[r²SCAN+rVV10] amorphous Si85Al9Sr6 oxide (remark: a learned potential made the glass; this method failed its lab check; its conductivities tend to be low): κ at 300 K in the Allen-Feldman model = 0.895 W/m·K, thermal diffusivity D at T = 300 K = 0.522 mm²/s
[HSE06] O60Al40 glass, vanadium replacing Al, site average (remark: this method failed its lab check; a learned potential made the glass): (2+/+) level relative to the valence band maximum = 0.93 eV, (2+/+) level's depth below the conduction band minimum = 4.53 eV, (+/0) level relative to the valence band maximum = 2.42 eV, (+/0) level's depth below the conduction band minimum = 3.04 eV, (0/-) level relative to the valence band maximum = 4.70 eV, (0/-) level's depth below the conduction band minimum = 0.76 eV